With TPSS, we obtain for WHfEuKO₆ [F4̄3m, No. 216] (6 GPa) (remark: doubtful) a density of states within about 0.2 eV of the Fermi level of 0.302 states/eV per atom and a spin polarisation near the Fermi level of 31.69 %.
With GFN1-xTB (tight binding), we obtain for a 2D sheet of NbS₂ (+3% in-plane biaxial strain) a density of states within about 0.2 eV of the Fermi level of 1.333 states/eV per atom, an energy relative to the unstrained cell of 10.35 meV/atom and a mean in-plane stress, positive in tension of 1.469 N/m.
Calculations on CrYGe₃ [P6₃/mmc, No. 194] (non-spin-polarized) with PBEsol yield a density of states within about 0.2 eV of the Fermi level of 0.686 states/eV per atom and an energy relative to the ferromagnetic start of 128.4 meV per Cr atom.
Calculations on Co₃Mn [P4/mmm, No. 123] (-2% equibiaxial strain in (001)) with PBEsol (remark: doubtful) yield a density of states within about 0.2 eV of the Fermi level of 1.106 states/eV per atom.
With PBE, we obtain for L12 ScGa3 [Pm-3m] (remark: doubtful) a density of states within about 0.2 eV of the Fermi level of 0.465 states/eV per atom and a mean Fermi velocity of 5.933 10⁵ m/s.
Calculations on NbCrGe [P-62m] (+4.5% uniaxial strain along [0001], other dimensions held) with PBE yield a density of states within about 0.2 eV of the Fermi level of 0.637 states/eV per atom.
With r2SCAN, we obtain for rutile NbO₂ (12 GPa) a density of states within about 0.2 eV of the Fermi level of 0.417 states/eV per atom.
Calculations on L12 Rh₃Ta with PBEsol+SOC yield a density of states within about 0.2 eV of the Fermi level of 0.528 states/eV per atom and a mean Fermi velocity of 5.302 10⁵ m/s.
With PBE, we obtain for PdCo₃Si₄ [R3, No. 146] (+1% equibiaxial strain in (101̄0)) a density of states within about 0.2 eV of the Fermi level of 0.429 states/eV per atom.
With optB86b-vdW, we obtain for Mn3Fe3Ga2 [C2/m] (+2.4% biaxial strain in the (010) plane) a density of states within about 0.2 eV of the Fermi level of 0.950 states/eV per atom, a spin polarisation near the Fermi level of 1.06 % and a largest spin moment on one atom of 1.957 μB.
With rev-vdW-DF2, we obtain for Mn3GeO4 [Cm] (+2% uniaxial strain along [010]) a density of states within about 0.2 eV of the Fermi level of 0.455 states/eV per atom, a spin polarisation near the Fermi level of 2.50 %, a largest spin moment on one atom of 4.210 μB, an energy relative to the unstrained cell of 1.522 meV/atom and a uniaxial stress, positive in tension of 2.115 GPa.
Calculations on a sheet of Sn3S4Se2 (on the lattice of Mo3S4Se2) with PBE (remark: doubtful) yield a density of states within about 0.2 eV of the Fermi level of 0.377 states/eV per atom.
With PW91, we obtain for HgCd₂Br₃I₃ [I4̄m2, No. 119] (2 GPa) (remark: doubtful) a density of states within about 0.2 eV of the Fermi level of 0.035 states/eV per atom.
Calculations on HfZrN2 [P-6m2] with revPBE yield a density of states within about 0.2 eV of the Fermi level of 0.281 states/eV per atom.
Calculations on InSbTe₄ [Cmmm, No. 65] with PBE+D3(BJ) yield a density of states within about 0.2 eV of the Fermi level of 0.903 states/eV per atom.
Calculations on In₃P₂As [P3̄m1, No. 164] with PBEsol yield a density of states within about 0.2 eV of the Fermi level of 0.471 states/eV per atom.
Calculations on Cu₂CaSrO₄ [P4/mmm, No. 123] (-2% equibiaxial strain in (110)) with PBEsol yield a density of states within about 0.2 eV of the Fermi level of 0.178 states/eV per atom, an energy relative to the unstrained cell of 8.759 meV/atom and a mean in-plane stress, positive in tension of -5.609 GPa.
Calculations on Nb₃HfSi₄ [Pmmm, No. 47] (16 GPa) with PBE yield a density of states within about 0.2 eV of the Fermi level of 0.468 states/eV per atom.
With PBE, we obtain for NbZr₂TiSi₄ [Pmmm, No. 47] (-2.4% equibiaxial strain in (001)) a density of states within about 0.2 eV of the Fermi level of 0.457 states/eV per atom.
Calculations on Pt2PdNiSi4 [Pm] with revTPSS yield a density of states within about 0.2 eV of the Fermi level of 0.275 states/eV per atom.
Calculations on TaSi [Cmmm, No. 65] with r2SCAN yield a density of states within about 0.2 eV of the Fermi level of 0.388 states/eV per atom and a mean Fermi velocity of 8.818 10⁵ m/s.
With PBEsol, we obtain for TaOsAuZn [P4mm] (at 8 GPa) a density of states within about 0.2 eV of the Fermi level of 0.656 states/eV per atom and a mean Fermi velocity of 3.296 10⁵ m/s.
Calculations on AlPtTa₆ [Pm3̄, No. 200] with PBE yield a density of states within about 0.2 eV of the Fermi level of 1.151 states/eV per atom.
Calculations on TaNbN2 [C2/m] (-1.6% uniaxial strain along [100]) with PBE yield a density of states within about 0.2 eV of the Fermi level of 0.357 states/eV per atom, an energy relative to the unstrained cell of 2.528 meV/atom and a uniaxial stress, positive in tension of -4.615 GPa.
Calculations on NbTaN [P3m1, No. 156] (-1% strain applied along the [0001] axis) with RPBE yield a density of states within about 0.2 eV of the Fermi level of 0.366 states/eV per atom and a mean Fermi velocity of 6.487 10⁵ m/s.
Calculations on MoNbB₄ [Pmmm, No. 47] with r2SCAN yield a density of states within about 0.2 eV of the Fermi level of 0.385 states/eV per atom.
Calculations on ZnAu [R3̄m, No. 166] with PBE+D3 yield a density of states within about 0.2 eV of the Fermi level of 0.301 states/eV per atom and a mean Fermi velocity of 11.01 10⁵ m/s.
Calculations on Au4Li [R-3m] (-0.5% biaxial strain in the (0001) plane) with r2SCAN yield a density of states within about 0.2 eV of the Fermi level of 0.264 states/eV per atom.
Calculations on Ti3Mo [Fm-3m] with LDA (VWN) yield a density of states within about 0.2 eV of the Fermi level of 2.204 states/eV per atom, a mean Fermi velocity of 2.863 10⁵ m/s and a largest spin moment on one atom of 0.000 μB.
Calculations on Ir₃Nb [Pm3̄m, No. 221] with PBEsol yield a density of states within about 0.2 eV of the Fermi level of 0.389 states/eV per atom, a mean Fermi velocity of 6.127 10⁵ m/s, a shear modulus (Hill average) of 221.8 GPa, a Young's modulus (Hill average) of 548.2 GPa, an elastic constant C11 of 566.6 GPa and an elastic constant C12 of 235.6 GPa.
Calculations on Zn₂PdRu [Pmm2, No. 25] (-0.5% equibiaxial strain in (010)) with PBE yield a density of states within about 0.2 eV of the Fermi level of 0.689 states/eV per atom and a mean Fermi velocity of 3.779 10⁵ m/s.
With WC, we obtain for a 2D sheet of MoTaTe₄ a density of states within about 0.2 eV of the Fermi level of 0.724 states/eV per atom.